Simulation summary

1. Bi2S2Se(010) surface in No. 71, 13.8 Å thick film: DFT-PBEsol calculated band gap 0.87 eV